crystal & symmetry & method & remark & result & experiment \\
\hline
monoclinic CoSi & No. 12 & r2SCAN meta-GGA & - & transverse wave speed c$_T$ in a polycrystalline solid 2.855 km s⁻¹; θ$_D$ from the mean sound velocity 420.5 K & CoSi (P213): Debye temperature 510 K (calorimetric) \\
monoclinic Hg$_6$Se$_5$S & No. 5 & evGW0@PBEsol & - & theoretical band-gap energy 1.6 eV & - \\
CoNiAg & I4mm & MACE-MPA-0 (machine-learned potential) & - & arithmetic mean of the Voigt and Reuss shear moduli 55.08 GPa; aggregate Young's modulus Y (VRH) 145.4 GPa; Poisson's ratio (Voigt–Reuss–Hill average) 0.320; polycrystalline P-wave velocity 4.720 km s⁻¹; transverse wave speed c$_T$ in a polycrystalline solid 2.429 km s⁻¹; θ$_D$ from the mean sound velocity 341.2 K & - \\
BaVO2 & R-3m & HSE06 hybrid DFT & not the ground state & average volume per atom 14 Å³/atom & - \\